Formula; Symmetry; Functional; Remark; Onset of direct absorption at 1 per μm [eV]; Calculated onset above band gap [eV]; Onset of direct absorption at 10 per μm [eV]; Direct absorption at 589 nm [per μm]; Efficiency of an ideal solar cell 0.5 μm thick by direct absorption [%]
K₃AlS₃ (potassium aluminum sulfide); C2/m; r²SCAN+rVV10 shifted to the HSE06 gap; -; 4.46; 0.43; 4.88; 0.00; 0.0
LiInCl₂ (lithium indium chloride); Ima2; r²SCAN+rVV10 shifted to the HSE06 gap; -; 2.76; 0.07; 2.95; 0.00; 7.5
Bi₂InCrO₆ (bismuth indium chromium oxide); P2₁/c; r²SCAN+U shifted to the HSE06 gap; -; 3.32; 0.51; 4.19; 0.00; 2.5
RbNa₂BO₃; Pmmn; r²SCAN shifted to the HSE06 gap; -; 5.83; 0.98; 7.30; 0.00; 0.0
C₁₄H₁₅NO₄; C2/c; r²SCAN+rVV10 shifted to the HSE06 gap; -; 4.68; 0.32; 4.82; 0.00; 0.0
8H-SiC; -; r²SCAN shifted to the HSE06 gap; -; 4.36; 1.71; 5.65; 0.00; 0.0
Tl2HfF6; P-3m1; r²SCAN shifted to the HSE06 gap; -; 6.25; 0.21; 6.42; 0.00; 0.0
Bi₂MnScO₆ (bismuth manganese scandium oxide); C2/c; r²SCAN+U shifted to the HSE06 gap; -; 3.36; 0.03; 4.24; 0.00; 1.6
K3PrPm2O6; C2/m; r²SCAN shifted to the HSE06 gap; 4f levels left out; 5.25; 0.09; 5.48; 0.00; 0.0
C₁₂H₁₀CoN₂O₆; C2/c; r²SCAN+rVV10 shifted to the HSE06 gap; -; 3.32; 0.02; 3.37; 0.00; 1.9
YBO₃; Pnma; r²SCAN shifted to the HSE06 gap; -; 7.27; 0.60; 7.65; 0.00; 0.0
NaSr₂AcO₄ (sodium strontium actinium oxide); P2/m; r²SCAN shifted to the HSE06 gap; -; 4.62; 0.57; 5.45; 0.00; 0.0
CdCl2; R-3m; r²SCAN+rVV10 shifted to the HSE06 gap; -; 5.17; 0.25; 5.85; 0.00; 0.0
CH₃NdO₇S; P4₃; r²SCAN+rVV10 shifted to the HSE06 gap; 4f levels left out; 6.67; 0.23; 7.46; 0.00; 0.0
CsRb₂Sb₂Cl₉; P-3m1; r²SCAN+rVV10 shifted to the HSE06 gap; -; 2.97; 0.16; 3.20; 0.00; 4.6
Cs₃K₂PuF₉ (cesium potassium plutonium fluoride); P-3m1; r²SCAN shifted to the HSE06 gap; -; 5.66; 1.68; 7.72; 0.00; 0.0
PrBS₃; Pna2₁; r²SCAN shifted to the HSE06 gap; 4f levels left out; 3.41; 0.05; 3.71; 0.00; 1.6
K₃NiH₅ (potassium nickel hydride); P4/mbm; r²SCAN shifted to the HSE06 gap; -; 4.15; 0.19; 4.21; 0.00; 0.0
LaC2AtO6; C2/c; r²SCAN shifted to the HSE06 gap; -; 3.95; 0.06; 5.05; 0.00; 0.1
SrCoAs₂O₇; P2₁/c; r²SCAN+U shifted to the HSE06 gap; -; 4.70; 0.48; 5.87; 0.00; 0.0
RbAgBaBr₄ (rubidium silver barium bromide); P2₁/m; r²SCAN+rVV10 shifted to the HSE06 gap; -; 4.33; 0.26; 5.47; 0.00; 0.0
ilmenite KSbO₃; -; r²SCAN shifted to the HSE06 gap; -; 5.19; 0.56; 5.45; 0.00; 0.0
Pb2ZrTiO6; R3; r²SCAN shifted to the HSE06 gap; -; 4.00; 0.09; 4.52; 0.00; 0.0
C2Cl6; Pnma; r²SCAN+rVV10 shifted to the HSE06 gap; -; 6.45; 0.40; 6.73; 0.00; 0.0
MnCmO₄; I4₁/amd; r²SCAN+U shifted to the HSE06 gap; -; 3.02; 0.05; 3.08; 0.00; 4.2
YbYGe₂O₇; C2; r²SCAN shifted to the HSE06 gap; -; 5.21; 0.10; 9.53; 0.00; 0.0
ZnTa₂O₆ (zinc tantalum oxide); P4₂/mnm; r²SCAN shifted to the HSE06 gap; -; 4.82; 0.31; 5.02; 0.00; 0.0
C5H9Br4FeN2; P21; r²SCAN+rVV10 shifted to the HSE06 gap; -; 3.12; 0.00; 3.43; 0.00; 3.3
C₁₆H₁₆O₅S; P-1; r²SCAN+rVV10 shifted to the HSE06 gap; -; 3.81; 0.00; 3.81; 0.00; 0.2
TiO(IO₃)₂; Cmc2₁; r²SCAN+rVV10 shifted to the HSE06 gap; -; 3.90; 0.05; 4.22; 0.00; 0.1
Ba2MnSi2O7Cl; P4bm; r²SCAN+U shifted to the HSE06 gap; -; 4.37; 0.26; 5.17; 0.00; 0.0
Ra₂Ca(BO₃)₂; C2/m; r²SCAN shifted to the HSE06 gap; -; 6.37; 0.56; 7.30; 0.00; 0.0